Calculated properties

Calculations on the (010) face of CoPtGeSi (space group #26) (slab thickness = 6.0 Å) with PBE yield a WF of 4.60 eV.

Calculations on CdZn₂S₃ (space group #119) with Stillinger-Weber (force field) yield a V/N of 21.3 Å³ per atom.

With PET-MAD-S 1.6 (machine-learned potential), we obtain for Mg₄CuAu₃Sn₄ (space group #215) a transverse acoustic velocity v_T in polycrystalline form of 2.113 km/s and a Debye characteristic temperature from elastic data of 251.7 K.

Calculations on the (100) face of CoNiGeSi (space group #4) (slab thickness = 9.0 Å) with PBEsol yield a WF of 4.63 eV.

With PBE, we obtain for the (100) face of TaVN (space group #129) (slab thickness = 4.6 Å) a surface energy per unit area of 2.89 J/m2.

Calculations on Cd₃S₂Se (space group #156) with PBE yield a unit-cell edge length a of 4.248 Å and a c-axis length of 20.79 Å.

With PBE, we obtain for LaB4C2 (space group Amm2) an average DOS within approximately ±0.4 eV of the Fermi level of 0.199 states/eV per atom.

Calculations on MgSnCdZnO₄ (space group #47) with HSE06 yield a calculated energy band gap of 0.00 eV.

Calculations on a (100) film of zirconium dioxide (approximately 7 Å thick, with Se on the outermost O sites) with r2SCAN yield a calculated energy band gap of 0.47 eV.

Calculations on tungsten mononitride (space group #186) with LDA yield an average DOS within approximately ±0.4 eV of the Fermi level of 0.636 states/eV per atom.

Calculations on the (010) face of Ca₄PAsI₂ (space group #12) (slab thickness = 10.9 Å) with PBE yield a ⟨d_NN⟩ of 2.929 Å, a separation of the film's two opposite outermost atomic planes of 8.828 Å and a minimum atomic pair distance r_min of 2.698 Å.

With PBEsol, we obtain for a neutral Se vacancy (site 2 of 4) in Cu2FeSSe2 (space group P3m1) (36-atom cell) an average DOS within approximately ±0.4 eV of the Fermi level of 0.606 states/eV per atom, a spin polarisation of the electronic states near the Fermi level of -5.86 %, a total spin magnetic moment of the cell of 10.19 μ_B and a maximum local spin moment of 2.581 μ_B.

Calculations on Hf₆W₆BiSb₃ (space group #146) with PET-OMAD-S (machine-learned potential) yield a ΔH_f of 0.08 eV atom⁻¹.

With HSEsol, we obtain for thortveitite-type cadmium pyrovanadate a calculated energy band gap of 3.79 eV.

With PBEsol0, we obtain for a neutral Ge vacancy in β-Ge3N4 (space group P63/m) (28-atom cell) a calculated energy separation between the highest filled and lowest empty states of 1.988 eV, a total spin magnetic moment of the cell of 4 μ_B and a maximum local spin moment of 0.669 μ_B.

Calculations on a sheet of LaBiO₂I₂ (space group #99) (3-layer-thick film) with SevenNet-0+D3(BJ) (machine-learned potential) yield a cleavage energy E_cl of 0.33 J/m2.